r2SCAN meta-GGA gives Be₄B₆O₁₃ (space group I4̄3m, no. 217) a computed E_gap of 7.33 eV. r2SCAN meta-GGA gives Y₃AlC₃ (space group Pnma, no. 62) a net magnetic moment μ of 0.00 Bohr magnetons per atom. r2SCAN's bands fitted to HSE06's (with spin-orbit coupling) predicts that Cu₂AuTaTe₄ (space group P4̄2m, no. 111) (temperature: 600, bands: hse06, carriers: electrons, doping: 19) has a bandgap of the input band structure (HSE06 with SOC) of 1.38 eV. r2SCAN meta-GGA predicts that Na4Li8Sn3P (space group Pm-3m) has a theoretical density of 2.90 g/cc, an E_compound − E_competing phases of 58 meV/atom, a cohesive energy per atom of 2.28 eV/atom and a density of states at the Fermi level of 0.33 per eV per atom. r2SCAN meta-GGA gives MnIr2Se4 (space group C2/m) a phonon MFP at 50% of cumulative κL at 300 K from the Boltzmann transport equation with r2SCAN of 24.9 nm and a r2SCAN BTE 4ph share of heat-carrying phonon scattering at T = 300 K of 7.3 %. r2SCAN+U gives AlTiO₃ (space group C2, no. 5) a rigidity modulus of 105 GPa and a Young's modulus of elasticity of 272 GPa. r2SCAN meta-GGA gives NbAu₄ (space group I4/mmm, no. 139) a spin polarization of the current (negative for minority spin) of 0.00 %, a lowest Drude plasma frequency in any crystal direction of 5.03 eV, a largest plasma energy ħω_p along any direction of 6.61 eV, a ρλ product of 10.3 10⁻¹⁶ Ω m², a (ρλ)_min (best transport axis) of 9.1 10⁻¹⁶ Ω m² and a resistivity–mean free path product along the least favorable axis of 13.8 10⁻¹⁶ Ω m². r2SCAN+rVV10 predicts that LaAcO₂Te (space group I4mm, no. 107) has a ΔHf of -3.33 eV/atom. DD-r2SCANH with spin-orbit coupling gives ordered In₀.₅Al₀.₅N (space group P4̄m2, no. 115) a computed E_gap of 2.68 eV. In experiments on In0.5Al0.5N (alloy, wurtzite, P63mc), the optical gap is 2.56 eV (film, sputtered on sapphire, degenerate n-type 10^20-10^21 cm-3, Burstein-Moss shifted). HSE06 hybrid DFT gives Nb2O5 (space group C2/m) a ΔHf of -2.67 eV/atom. Measurements on Nb2O5 (phase not stated) find a formation enthalpy of -1900.8 kJ/mol (298 K). r2SCAN meta-GGA gives the (102) facet of Fe₃Ni (space group P4/mmm, no. 123) a work function Φ of 4.87 eV. r2SCAN+U predicts that Co₂(TeO₃)F₂ (space group Pnma, no. 62) has a theoretical density of 5.47 g/cc and an E_compound − E_competing phases of -21 meV/atom.